Simulation summary

low-density amorphous InGaZnO4 (5.24 g/cm³), O atom (bonded to 1 Ga and 3 Zn; 3.22 Å from the defect) at an O vacancy (charge +2; the missing O was bonded to 1 Ga and 3 Zn; nearest metals Zn at 1.8 Å, Ga at 2.0 Å, Zn at 2.8 Å, Zn at 2.8 Å and In at 3.5 Å); HSE06 on r²SCAN geometries (remark: such values missed their lab check; a learned potential made the glass; includes a lasting rearrangement of the glass); quadrupole coupling C_Q of ¹⁷O 2.48 MHz